{"formula": "Sc3Al2N5", "sg": "#12", "case": "Sr incorporated on the Sc sublattice (site 2 of 2), 1 out of 9", "xc": "DFT-PBEsol", "cell length a [Å]": 10.23, "unit-cell edge length b [Å]": 3.074, "lattice parameter c [Å]": 7.578, "average distance from the dopant site to its 6 nearest neighbors [Å]": 2.381, "atomic volume change ΔΩ/Ω0 [%]": 3.839}
{"formula": "BiSbSTe2", "sg": "#160", "case": "nanosheet, N = 2 layers", "xc": "PBE+D3(BJ)", "electron effective mass m* [m₀]": 0.09}